Calculated properties

r2SCAN predicts that ordered Sn0.5Ge0.5InP2 (Fmm2, #42) (-3% biaxial strain parallel to (001)) has a V/N of 23.6 Å³/atom.